Computed values

Compound	Space group	Functional	Calculated fundamental gap from G0W0 without electron–hole interaction [eV]
In3GaO6	Ia-3	G₀W₀@r²SCAN, before the exciton	3.07
CdIn₂GeN₄	I-42m	G₀W₀@r²SCAN, before the exciton	1.07
chalcopyrite MgSiAs₂	-	G₀W₀@r²SCAN, before the exciton	2.12
cristobalite-like BPO₄	-	G₀W₀@r²SCAN, before the exciton	11.34
Zn₂GeSe₄	I-42m	G₀W₀@r²SCAN, before the exciton	2.89
SrBi4Ti4O15	Cmc21	G₀W₀@r²SCAN, before the exciton	4.33
YGaN₂	Pmc2₁	G₀W₀@r²SCAN, before the exciton	2.31
La₃InO₆	Cmc2₁	G₀W₀@r²SCAN, before the exciton	4.68
BaSn₃O₄	P-62c	G₀W₀@r²SCAN, before the exciton	3.11
Hg₂BeTe₃	Cmc2₁	G₀W₀@r²SCAN, before the exciton	1.35
YAlO3	Pnma	G₀W₀@r²SCAN, before the exciton	8.37